First-principles data

1. zinc-blende SiGe (F-43m), interstitial Co, an ordered alloy, net spin 2 μB at charge +1 and 3 μB at charge 0: r²SCAN (remark: such energies were too low in their lab check) vertical transition energy for radiative electron capture, initial charge state +1 0.08 eV, vertical photoionization energy for electron emission from charge state 0 0.11 eV, vertical transition energy for radiative hole capture, initial charge state 0 0.67 eV, E_opt (vertical), hole photoionization to the valence band from charge +1 0.69 eV
2. bare m-ZrO₂(1̄11) surface, ordered monolayer of the thiol C11H24S (R-SH → RS* + H*, R = undecyl, H* on a surface anion), molecules packed at 4.51 per nm², 2 to a cell: rev-vdW-DF2 (remark: not checked against measurements; protons moved, so the layer isn't quite the equation's product) monolayer formation energy per molecule from the uncoated substrate and the vapor (negative values favorable) -1.94 eV, monolayer formation energy per unit area from the uncoated surface and the gas (negative if favourable) -8.8 eV/nm²
3. gaseous SnClI3, name: chlorotriiodotin: ωB97X-D3(BJ) distance between Sn and Cl 2.300 Å, central atom–ligand distance d(Sn–I) 2.608 Å, θ_Cl-Sn-I 108 °, angle I-Sn-I 111 °
4. Heusler ScCu2In (Fm-3m): r2SCAN + Boltzmann transport with electron-phonon scattering (remark: this method missed its lab check on Hall coefficients for a constant mean free path; may not be converged) ordinary Hall coefficient for ωcτ ≪ 1 at 295 K (RH < 0 for electrons) 0.176 ×10⁻¹⁰ m³/C, 295 K carrier Hall mobility (phonon scattering only) 1.3 cm²/(V s)
5. gas-phase dissociation As(vinyl) → As + C2H3: CCSD(T)//ωB97X-D3(BJ) (remark: not checked against measurements) BDE at 0 K 2.73 eV
6. Si₂Cl₆_ad → 2 SiCl₃_ad on Co/Si-terminated CoSi(100): RPBE//rev-vdW-DF2 (remark: not checked against measurements) reaction energy relative to isolated adsorbed species, without coadsorbate interactions -1.46 eV
7. 4H-SiC, H–vacancy complex (Hᵢ–V_Si), 4H polytype, charge 0, spin 3/2, on the hexagonal site of Si, about C3v symmetry, nucleus: C with 1 H at 1.11 Å and 3 Si at 1.87 Å, 3.34 Å from the atom with the most spin: DD-PBE0 on HSE06 geometries (remark: a state with opposed spins is lower; not HSE06's ground state) isotropic ¹³C hyperfine coupling constant 6.43 MHz, axial component b of the carbon-13 hyperfine tensor (A∥ = a + 2b) 1.65 MHz, net unpaired spin inside the atomic Voronoi polyhedron 0.041 electrons
8. reaction of adsorbed Hf(NH₂)I₂ to give adsorbed Hf(HI)(NH)I on a slab of HfN(100) terminated by Hf/N: optB88-vdW//rev-vdW-DF2 (remark: this method puts whole depositions too far uphill; the program warned about an electronic state) reaction energy relative to isolated adsorbed species, without coadsorbate interactions 2.10 eV
9. α-As₂Te₃, Cr on the As site (Cr_As), at the 4i position with 6 Te nearest neighbours at 2.87 Å on average: r2SCAN+rVV10 with HSE06 band edges (remark: a further charge may be stable; this method missed its lab check) only stable charge state 0.00 e
10. pristine Cu(111), C atom (bonded to 3 H and Si; one of 3 alike) of intact adsorbed SiMe3(NMe2), θ = 1.14 nm⁻²: r2SCAN ΔSCF on r2SCAN+rVV10 geometries (remark: its lab check passed, but had no case like this; the hole is probably overscreened in this small cell) binding energy Eb of the carbon 1s level with respect to the Fermi energy after calibration to one experimental line 284.15 eV
11. gas-phase reaction Zr(NMe2)(OiPr)3 → Zr(NMe2)(OiPr)2 + OiPr: ωB97M-V//PBE0-D3(BJ) (remark: not checked against measurements) bond-breaking enthalpy at 298 K 479.1 kJ/mol, Gibbs free energy change of the reaction at 298 K and 1 bar 422 kJ/mol, Gibbs free energy change of the reaction at 500 K and 1 bar 380 kJ/mol, Gibbs free energy change of the reaction at 700 K and 1 bar 338 kJ/mol
12. dissociative electron ionisation of an isolated CrF₄ molecule giving neutral CrF₃, F⁺ and 2 outgoing electrons: CCSD(T)//ωB97X-D3(BJ) (remark: not checked against measurements; some of this molecule's thresholds have a large triples correction) 0 K thermochemical limit for the reaction 21.12 eV